Computed values

TPSS predicts that HfNbAlC (P3̄m1, #164) (P-3m1 order with 17% unlike pairs) (remark: doubtful: it includes the strain energy of another functional's geometry) has an energy relative to the P3̄m1 ordering with 0% unlike pairs of -5.718 meV atom⁻¹. DFT (PBE) predicts that a free-standing 2D crystal of Bi₂Sb₂Te₃Se₃ (-1.6% biaxial strain in its plane) has an ionization energy of 5.2 eV. DFT-LDA gives zinc blende tungsten carbide a compression modulus of 288 GPa. In the lab, WC (WC type, P-6m2) shows a bulk modulus of 384 GPa. DFT (PBE) gives Fe₂MnPd₂Ni₃ (Pmm2, #25) (remark: not the ground state) a volume per atom of 13 Å³ per atom. r2SCAN meta-GGA gives TiSi (Cmmm) a volume per atom of 14 Å³ per atom. SevenNet-l3i5 (machine-learned potential) predicts that Li₄SrCS (P6̄m2, #187) (remark: without LO-TO splitting) has a top zone-centre optical mode of 532 1/cm. DFT (PBE) predicts that BaSrMgReO₆ (F4̄3m, #216) (-1.5% uniaxial strain along [001]) has a crystallographic density Dx of 6.732 g/cm3, an avg. NN distance rNN of 2.133 angstrom, a minimum first-shell distance around Mg of 2.049 angstrom, a longest center-to-vertex distance in the Mg coordination polyhedron of 2.108 angstrom and a mean transverse normal strain of 0.459 %. DFT (PBEsol) gives Hf₂N₂O (Cmc2₁, #36) (remark: doubtful) an orientationally averaged effective hole mass (harmonic average) of 1.925 mₑ. PBE+D3 predicts that InB₃As₄ (P4̄3m, #215) (remark: without LO-TO splitting) has a top zone-centre optical mode of 585 1/cm. SevenNet-0 (machine-learned potential) predicts that RuNiGeSi (Pm, #6) has a volume per atom of 14 Å³ per atom. DFT (PBEsol) gives Ag₄OS (P4̄3m, #215) (remark: without LO-TO splitting) a top zone-centre optical mode of 514 1/cm. rev-vdW-DF2 gives VSe₄ (C2/c, #15) a DOS near EF (about ±0.4 eV) of 0.308 states/eV per atom. PET-OMat-S (machine-learned potential) predicts that ZnAl2ZrN4 (Pm) (remark: without LO-TO splitting) has a top zone-centre optical mode of 738 1/cm. PET-MAD-S 1.6 (machine-learned potential) gives BaCuTeF (P4/nmm, #129) a volume per atom of 23 Å³ per atom. EAM (force field) gives L12 Pd₃Au a volume per atom of 15 Å³ per atom. PBEsol+D3 predicts that Ga₂SeS (P6₃mc, #186) (+1% uniaxial strain along [1-100]) has a volume per atom of 23 Å³ per atom. DFT-LDA gives Ba₂RuTaO₆ (Fm3̄m, #225) a crystallographic density Dx of 8.512 g/cm3, an avg. NN distance rNN of 2.153 angstrom, an a of 7.986 angstrom and a mean distance between the ruthenium site and the 6 closest atoms of 2.011 angstrom. PET-OMat-S (machine-learned potential) gives RuNiCo₃ (I4mm, #107) an E_f of 0.2 eV/atom. PET-MAD-S 1.6 (machine-learned potential) predicts that Pb₄TeSe₃ (Pm3̄m, #221) (-2.4% uniaxial strain along [111]) (remark: without LO-TO splitting) has a top zone-centre optical mode of 89 1/cm. DFT-LDA gives VCoSi (P6̄2m, #189) (on the lattice of TiCoSi) a DOS near EF (about ±0.2 eV) of 1.242 states/eV per atom, a spin polarization near the Fermi level of 14.70 % and a largest atomic spin magnetic moment of 0.312 μ_B. DFT (PBEsol) predicts that tetragonal diplatinum silicide (-1% biaxial strain in the (001) plane) has a DOS near EF (about ±0.2 eV) of 0.239 states/eV per atom, a ⟨vF⟩ of 11.00 10⁵ m/s, an E_strained − E_unstrained of 3.307 meV atom⁻¹ and a mean biaxial stress (tension positive) of -3.611 GPa. WC gives magnesia (MgO) a computed minimum direct band gap of 5.011 eV. Experimentally, it has a band gap of 7.8 eV (direct). DFT (PBEsol) gives Ni₄TiGeO₈ (F4̄3m, #216) (+1.5% biaxial strain in the (111) plane) a volume per atom of 10 Å³ per atom. DFT (PBEsol) gives NdAu₂Ge₂ (I4/mmm, #139) a crystallographic density Dx of 11.37 g/cm3, an avg. NN distance rNN of 2.674 angstrom, an a of 4.374 angstrom, a c of 10.44 angstrom and a mean distance between the germanium site and the 5 closest atoms of 2.561 angstrom. PBEsol+D3(BJ) gives SrSn₂ (P6/mmm, #191) a volume per atom of 30 Å³ per atom. DFT (PBE) predicts that AgAuCu₂Sn₄ (P3m1, #156) (on the lattice of CoAuCu2Sn4) has a DOS near EF (about ±0.2 eV) of 0.343 states/eV per atom. PBE+D3(BJ)+SOC gives a free-standing 2D crystal of indium monoselenide (InSe) an average electron effective mass of 0.18 mₑ. DFT (PBE) gives HfVFe4 (P63/mmc) a volume per atom of 13 Å³ per atom. DFT (PBEsol) predicts that BAlAsBi (R3m, #160) (on the lattice of BAlAsSb) has an avg. NN distance rNN of 2.213 angstrom and a mean distance between the bismuth site and the 3 closest atoms of 2.359 angstrom. DFT (PBE) gives LaScSi₂O₇ (C2, #5) (at 8 GPa) a volume per atom of 12 Å³ per atom. optB88-vdW predicts that ScInN₂ (P3m1, #156) (remark: without LO-TO splitting) has a top zone-centre optical mode of 556 1/cm. DFT (PBEsol) predicts that Hf2NbVN4 (C2/m) (-0.8% uniaxial strain along [010]) has an a of 10.20 angstrom, a unit cell dimension b of 3.092 angstrom, a c of 5.405 angstrom, a crystallographic density Dx of 11.03 g/cm3, an avg. NN distance rNN of 2.161 angstrom and a minimum first-shell distance around N of 2.146 angstrom.